Crystal; Space group; Case; Method; Remark; Result
W(110) (clean surface); -; "reaction Hf(NMe2)4 → C8H23HfN4* + H* (by C-H scission; Hf(NMe2)4 = tetrakis(dimethylamido)hafnium) at a full inhibitor layer of 1,2,4-triazole (bound by triazole → C2H3N3*; 2.7 per nm²), less one molecule per cell,, surface cell area 1.48 nm²"; optB88-vdW//r2SCAN+rVV10; not checked against measurements; "transition-state energy (relative to the separated reactants) -0.87 eV; activation barrier (from the adsorbed state) 0.94 eV; shift of the transition-state energy by the inhibitor (inhibited less uninhibited surface, each at its best site) 2.05 eV; reaction energy (from the separated reactants to the adsorbed products) -2.15 eV"
zinc-blende InSb; F-43m; F on Sb's site, in the growth that favours it most, with chemical potentials relative to the elements of -3.79 eV for F and -0.41 eV for Sb; r2SCAN+rVV10 with HSE06 band edges; "an unsure finite-size correction; not checked against measurements"; "formation energy with Fermi level at valence band top (charge +2) 1.59 eV; formation energy with Fermi level at valence band top (charge 0) 1.80 eV; formation energy with Fermi level at valence band top (charge -2) 2.93 eV; formation energy with Fermi level in mid gap 1.80 eV"
ZrN; Fm-3m; isolated [100] nanowire with a diameter of 0.78 nm, made, 18 atoms per unit cell, composition Zr9N9; PBEsol on rescaled r2SCAN geometries; -; density of states at the Fermi level 0.386 states/(eV atom)
polar o-phase (Pca21) Hf0.5Zr0.5O2 (001) film with 6 layers of metal ions and vacuum on both sides; -; polar c axis, alternating Hf and Zr planes, 1×2 supercell, 1 F⁻ adsorbed on the positive surface and 1 O replaced by F on the negative surface per 53 Å² cell; r2SCAN+rVV10; not checked against measurements; "change from the bulk in the spacing between cation layers 1 and 2 (counted from the polarization's positive face) -2.3 %; change from the bulk in the spacing between cation layers 2 and 3 (counted from the polarization's positive face) 1.4 %; change from the bulk in the spacing between cation layers 3 and 4 (counted from the polarization's positive face) 0.3 %; change from the bulk in the spacing between cation layers 4 and 5 (counted from the polarization's positive face) 1.7 %; change from the bulk in the spacing between cation layers 5 and 6 (counted from the polarization's positive face) 0.8 %"
the gas-phase ligand exchange MoOCl4 + Zn(C2H5)2 → MoO(C2H5)Cl3 + Zn(C2H5)Cl; -; -; r2SCAN-D4//ωB97X-D3(BJ) (ωB97X-V for some structures); not checked against measurements; activation enthalpy at 298 K (from separated reactants, singlet path) -31.2 kJ/mol
reaction [Pb(H2O)6]²⁺ + NH3 ⇌ [Pb(NH3)(H2O)5]²⁺ + H2O in aqueous solution; -; -; PBE0-D3(BJ)/SMD//B3LYP-D4 with 12 explicit outer waters; "the same calculation in ωB97M-V/SMD missed its lab check; the method's mean absolute error on like measurements is 2.2 log units"; log10 of the binding constant at 25 °C 3.3
the gas-phase ion-pair formation e⁻ + MgH(OEt) → Mg(OEt)⁺ + H⁻ + e⁻; -; -; ωB97M-V//ωB97X-D3(BJ); not checked against measurements; thermochemical threshold energy at 0 K 9.51 eV
methylated amorphous SiO2 (a model of SiOCH), with 2.8 Si-CH3 and 1.4 OH per nm²; -; reaction O-H* + Al(iBu)3 → O-Al(iBu)2* + isobutane (Al(iBu)3 = triisobutylaluminium), 1.45 nm² cell; ωB97M-V//r2SCAN+rVV10; "r2SCAN+rVV10 missed its lab check on barriers; one patch of a glass that a learned potential made; the slab may have a lower form"; transition-state energy (relative to the separated reactants) -0.95 eV
bare Ta(110); -; ordered monolayer of the thiol C10H5F17S (R-SH → RS* + ½ H2, R = 1H,1H,2H,2H-perfluorodecyl), 3.26 molecules per nm², 1 per cell; rev-vdW-DF2; not checked against measurements; "reaction energy per molecule (from the uncoated surface and the gas, negative if favourable) -3.57 eV; reaction energy per area (from the uncoated surface and the gas, negative if favourable) -11.6 eV/nm²; work function of the uncoated surface 4.95 eV"
the Pt adatom on Pt-terminated I4/mmm Pt2Si(101); -; ideal cut, lowest-energy termination; PBEsol + transition-state theory with r2SCAN vibrations; "the same calculation in r2SCAN missed its lab check on pure metals' adatoms; this ideal face wouldn't be stable in equilibrium"; "log10 of the defect's own diffusion coefficient in cm²/s at 300 °C (along [010]) -6.5; log10 of the surface mass-transport diffusivity δD in cm³/s at 100 °C (along [010], stoichiometric crystal) -35.5; log10 of the surface mass-transport diffusivity δD in cm³/s at 300 °C (along [010], stoichiometric crystal) -26.4; log10 of the surface mass-transport diffusivity δD in cm³/s at 400 °C (along [010], stoichiometric crystal) -24.0"
zinc-blende GaP; F-43m; interstitial H, charge 0, spin 1/2, about C3v symmetry, nucleus: P with 4 Ga at 2.35 to 2.36 Å, 4.52 Å from the atom with the most spin, mean of 6 alike; r2SCAN on HSE06 geometries; "this charge is never the stable one; the isotropic part lacks core polarization"; "isotropic ³¹P hyperfine coupling a 12.9 MHz; axial ³¹P hyperfine coupling b (A∥ = a + 2b) 2.10 MHz"
(-111) face of bare monoclinic HfO2; -; ordered monolayer of the amine C6H7N (R-NH2 → RNH2*, R = phenyl), 4.58 × 10¹⁴ molecules/cm², 2 per cell; rev-vdW-DF2; "this kind of calculation missed its lab check; protons moved, so the layer isn't quite the equation's product"; monolayer thickness (from the uncoated surface's top atom to the molecules', not counting H) 4.9 Å
surface reaction CH3CO* + O* ⟶ CH2CO* + OH* on the Ir(111) slab; -; -; harmonic transition-state theory on optB88-vdW//rev-vdW-DF2; "the same calculation in rev-vdW-DF2 missed its lab check on barriers; the barrier may be too low, as DFT didn't follow the whole path"; "log10 of the forward rate constant in s⁻¹ (200 °C, per site at unit coverages) -0.7; log10 of the forward rate constant in s⁻¹ (300 °C, per site at unit coverages) 1.5; log10 of the forward rate constant in s⁻¹ (400 °C, per site at unit coverages) 3.0; log10 of the backward rate constant in s⁻¹ (300 °C, per site at unit coverages) 7.3"
amorphous indium gallium zinc oxide with an atomic ratio of In:Ga:Zn = 2:1:1; -; "O atom (bonded to 2 In and 1 Ga; 2.61 Å from the defect) at an O vacancy holding two H (charge 0; as two H on metals; the missing O was bonded to 2 Ga and 1 Zn; nearest metals Ga at 1.9 Å, Zn at 1.9 Å, Ga at 2.2 Å, Ga at 2.8 Å and In at 3.6 Å)"; r2SCAN; "not checked against measurements; a learned potential made the glass; includes a lasting rearrangement of the glass; with the core hole its sign may differ"; "initial-state O 1s binding-energy shift (relative to its element's mean in the defect-free film) -0.17 eV; initial-state O 1s binding-energy shift (relative to the same atom without the defect) 0.16 eV"
β-Si3N4; P63/m; vacancy of N next to a vacancy of Si, on the N site with 3 Si neighbours at a mean 1.74 Å, net spin 0 μB at charge -1 and 1 μB at charge -2, in a metastable form at charge -2; r2SCAN + one-dimensional multiphonon theory with HSE06 coupling; "one charge is never the lowest (negative U); one vibration describes it poorly; the carrier changes its orbital on the way; from an extrapolated curve; near or past the s-wave limit, so it only shows fast capture; such values missed their lab check badly, and real capture can be far faster"; direct multiphonon capture cross-section at 300 K (hole capture at charge -2) 2.9e-13 cm²
the aqueous reaction H2O2 + Si(OH)3(OSiH3) → Si(OH)3(OOH) + SiH3(OH); -; undissociated molecules at 1 mol/L in pure water, no explicit solvent; LC-ωPBE-D3(BJ)/SMD//B3LYP-D4; checked against only a few measurements; Gibbs energy of reaction at 25 °C 32.7 kJ/mol
the reaction CH3C(CH2)N* → CH3C(CH)N* + H* on Co/Si-terminated CoSi(100); -; -; r2SCAN+rVV10//rev-vdW-DF2; "not checked against measurements; the energy of spin polarization is rev-vdW-DF2's; the slab's lower magnetic state isn't used"; reaction energy (each species adsorbed separately) 0.07 eV
gaseous In(C5Me5)⁺; -; doublet, cation of: (pentamethylcyclopentadienyl)indium; ωB97X-D3(BJ); -; "Hirshfeld charge on the In atom 0.54 e; Hirshfeld charge on the pentamethylcyclopentadienyl ligand 0.46 e; Hirshfeld spin population on the In atom 0.06; Hirshfeld spin population on the pentamethylcyclopentadienyl ligand 0.94"
isolated Ti atom on substrate-free 1H-WS2 single layer with a through-thickness S divacancy, one S atom missing from each face at the same lateral site; -; initial adsorption site, periodic layer of 79 atoms per supercell; HSE06+rVV10 on r2SCAN+rVV10 geometries; -; "highest filled level relative to the vacuum (on the atom's side) -5.66 eV; lowest empty level relative to the vacuum (on the atom's side) -3.80 eV"
clean RuAl(110) with adsorbed NO; -; coverage 1.00 per nm², reacted: split into N (on Al and Ru) and O (on Al and Ru), 1 N-O bond opened; rev-vdW-DF2; "the same calculation in r2SCAN+rVV10 missed its lab check; other products may be lower"; reactive adsorption energy from the gas (negative if exothermic) -4.90 eV
SiF3–CH3 + HF2⁻(aq) (Si–C cleavage, low-k SiCOH cluster model); -; no further explicit waters, etchant at 1 mol/L, associative path; ωB97M-V/C-PCM//B3LYP-D4; "this method missed its lab check; the change with temperature is unreliable; with so few waters the separated reactants lie too high, so the etchant seems too reactive"; log10 of the Eyring rate per bond in s⁻¹ (80 °C, 1 mol/L of etchant) -4.7
polar orthorhombic (Pca21) ZrO2 with La on 12.5% of the cation sites and F on 6.25% of the anion sites; -; stress-free, one quasi-random Zr28La4O60F4 cell; PBEsol; not checked against measurements; "Hill bulk modulus 187 GPa; Hill shear modulus 85 GPa"
the reaction CH3CHCHC* → CH3CCHC* + H* on Al-terminated θ-CuAl2(001); -; -; harmonic transition-state theory on RPBE//rev-vdW-DF2; the surface itself rearranges; log10 of the backward rate constant in s⁻¹ (300 °C, per site at unit coverages) 4.5
capture of a free electron by vapor-phase GeH2(AsH3) with dissociation to GeH2⁻ + AsH3; -; -; B2GP-PLYP-D3(BJ)//ωB97X-D3(BJ); not checked against measurements; thermochemical threshold energy at 0 K -0.29 eV
elementary step Al(CH3)3I* + * → Al(CH3)2I* + CH3* on Al-terminated Al3Ti(110); -; -; harmonic transition-state theory on RPBE//rev-vdW-DF2; "an adsorbate has partly split; only an estimate, as no saddle converged"; log10 of the backward rate constant in s⁻¹ (300 °C, per site at unit coverages) 8.0
(2×2)-O/Ru(0001) (0.25 ML, hcp hollow); -; "Cl atom (in Cl3MoO; bonded to Mo) of reacted MoOCl4 (split into Cl3MoO (on O and Ru) and Cl (on Ru)), surface coverage 0.99 nm⁻²"; PBEsol ΔSCF on r2SCAN+rVV10 geometries; "not checked against measurements; other products may be lower"; core-level Cl 2p3/2 binding-energy shift (relative to Cl bonded to Mo in gaseous MoOCl4, after adding the adsorbate-free surface's work function) -2.91 eV
SiH2Cl2(a) → SiH2Cl(a) + Cl(a) on NiSi(111)-Ni/Si; -; -; harmonic transition-state theory on RPBE//rev-vdW-DF2; "the saddle is mainly another motion than the bond's breaking; further bonds break past the saddle; the reactant is unbound in this method, so this means little"; "log10 of the forward rate constant in s⁻¹ (200 °C) 6.8; log10 of the forward rate constant in s⁻¹ (300 °C) 7.7; log10 of the forward rate constant in s⁻¹ (400 °C) 8.3"
SiClI_ad → SiCl_ad + I_ad on δ-Ni2Si (100) (Ni-terminated, axes b < a < c); -; -; harmonic transition-state theory on r2SCAN+rVV10//rev-vdW-DF2; "the same calculation in rev-vdW-DF2 missed its lab check on barriers; the saddle has no imaginary mode on a rigid slab"; log10 of the backward rate constant in s⁻¹ (300 °C, per site at unit coverages) 6.7
SiH3-covered Si-terminated C54-TiSi2(111); -; supercell area of 1.36 nm²; RPBE//rev-vdW-DF2; not checked against measurements; "mean formation energy per adsorbate (0.7 per nm², against SiH4(g) and H2(g)) 0.02 eV; mean formation energy per adsorbate (2.9 per nm², against SiH4(g) and H2(g)) 0.13 eV; mean formation energy per adsorbate (4.4 per nm², against SiH4(g) and H2(g)) 0.13 eV"
gas-phase dissociative ionization e⁻ + PCl2(OiPr) → PCl2 + OiPr⁺ (rearranged) + 2 e⁻; -; -; PBE0-D3(BJ)//ωB97X-D3(BJ); not checked against measurements; thermochemical threshold energy at 0 K 9.27 eV
Si(100) (2×1) reconstructed surface with every dimer atom capped by one H; -; SiH4 adsorbed, surface cell area 1.18 nm²; transition-state theory on HSE06-D3(BJ)//r2SCAN+rVV10; not checked against measurements; "log10 of the rate constant of molecular desorption in s⁻¹ (150 °C) 11.7; log10 of the rate constant of molecular desorption in s⁻¹ (250 °C) 12.1; log10 of the rate constant of molecular desorption in s⁻¹ (350 °C) 12.4; log10 of the rate constant of molecular desorption in s⁻¹ (450 °C) 12.6"
InP; F-43m; fully relaxed (110)[001] shear deformation; r2SCAN; -; "strain normal to the plane (at 1.4% shear strain) 0.0 %; strain normal to the plane (at 3.5% shear strain) 0.0 %; strain normal to the plane (at 7% shear strain) 0.0 %; strain normal to the plane (at 10.5% shear strain) 0.1 %; strain normal to the plane (at 14% shear strain) 0.2 %; strain normal to the plane (at 17.5% shear strain) 0.4 %"